GGA-PBEsol predicts that the (100) facet of CuInS2 (Pnma) (6.4 Å thin film) has an electron affinity χ of 4.5 eV. In experiments on CuInS2 (chalcopyrite, I-42d), the electron affinity is 4.04 eV.
LDA predicts that a nanosheet of USb2O6 (C2/m) (N = 2 layers) has an electron affinity χ of 4.5 eV.
HISS predicts that a nanosheet of TiP2O6F2 (P-3m1) (1 layer thick) has an electron affinity χ of 4.8 eV.
HSE predicts that the (110) facet of GeTe2 (I-42d) (16.4 Å thin film) has an electron affinity χ of 4.7 eV.
GGA-PBEsol predicts that the (001) facet of ZrTiO4 (P21) (15.3 Å thin film) has an electron affinity χ of 1.5 eV.
r²SCAN+D4 gives the (11-20) surface of NaLiO2 (P63/mmc) (4.9 Å film) an electron affinity χ of 1.5 eV.
GGA-PBEsol predicts that the (11-20) surface of Cd2ZnS2Te (P3m1) (6.2 Å film) has an electron affinity χ of 4.0 eV.
HISS+SOC predicts that the (11-20) surface of Cd4ZnS4Te (R3m) (6.2 Å film) has an electron affinity χ of 3.6 eV.
MVS predicts that the (001) facet of Na3Ca2TaO6 (Fddd) (14.6 Å thin film) has an electron affinity χ of 0.4 eV.
HSEsol+SOC predicts that the (101) facet of AgBiOSe (P4/nmm) (7.3 Å thin film) has an electron affinity χ of 4.5 eV.
GGA-PBEsol gives a nanosheet of In7GaSe8 (remark: doubtful) an electron affinity χ of 4.4 eV.
rev-vdW-DF2 gives the (100) facet of Na2CN2 (C2/m) (14.2 Å thin film) an electron affinity χ of 2.1 eV.
MS-B86bl predicts that the (11-20) facet of SrBeAsH (P3m1) (9.9 Å thin film) has an electron affinity χ of 2.4 eV.
HSE predicts that the (100) facet of In2Al3P2As3 (C2) (4.5 Å thin film) has an electron affinity χ of 4.5 eV.
GGA-PBEsol predicts that the (101) facet of MgB2S4 (I4/m) (12.3 Å thin film) has an electron affinity χ of 3.8 eV.
HSEsol predicts that the (001) surface of BaAs2P (C2/m) (9.0 Å film) has an electron affinity χ of 2.1 eV.
GGA-PBEsol gives a (100) film of Fr2SnI4 (about 12 Å thick (on the ordered crystal's own axes), with Br for the outermost I) an electron affinity χ of 3.2 eV.
GGA-PBEsol predicts that the (001) facet of Pb4CdS5 (I4/m) (5.9 Å thin film) has an electron affinity χ of 3.0 eV.
r²SCAN predicts that the (001) surface of MgNiO3 (Pnma) (4.9 Å film) has an electron affinity χ of 5.7 eV.
HISS predicts that the (010) facet of Na3Sr2CaSb2Bi (Amm2) (20.9 Å thin film) has an electron affinity χ of 2.0 eV.
BLYP+D3(BJ) gives the (110) facet of Rb2MgCdF6 (Fm-3m) (6.0 Å thin film) an electron affinity χ of 3.1 eV.
GGA-PBEsol predicts that the (010) facet of Ag2CrGaF8 (Cmmm) (3.8 Å thin film) has an electron affinity χ of 4.6 eV.
r²SCAN predicts that the (010) facet of BaAuSbTe3 (P21/m) (8.9 Å thin film) has an electron affinity χ of 3.6 eV.
GGA-PBEsol predicts that the (010) facet of MnSbS2Cl (Pnma) (5.7 Å thin film) (remark: not the ground state) has an electron affinity χ of 4.4 eV.
TASK predicts that a nanosheet of B7N4P3 (Cm) (1 layer thick) has an electron affinity χ of 2.3 eV.
HSE gives the (001) facet of K2IrCl2Br4 (C2/m) (5.8 Å thin film) (remark: doubtful) an electron affinity χ of 5.7 eV.
BEEF-vdW gives the (110) surface of SrAsH (P21/m) (12.6 Å film) an electron affinity χ of 3.0 eV.
r²SCAN+rVV10 predicts that a (11-20) slab of BeZnS2 (approximately 7 Å thick, {110} in cubic notation) has an electron affinity χ of 3.0 eV.
TM predicts that the (010) facet of Sn2BiSbTe5 (Cm) (6.2 Å thin film) has an electron affinity χ of 3.6 eV.
HSE gives the (010) surface of K2CdSbH (P21/m) (9.6 Å film) an electron affinity χ of 1.8 eV.
vdW-DF2 predicts that the (10-10) facet of wurtzite CdSe (P63mc) (3.7 Å thin film) has an electron affinity χ of 4.0 eV. In experiments on CdSe (wurtzite, P63mc), the electron affinity is 4.95 eV (300 K).
LDA predicts that the (100) facet of SnSi3 (Pmmn) (d_slab = 12.1 Å, hydrogen termination) has an electron affinity χ of 3.8 eV.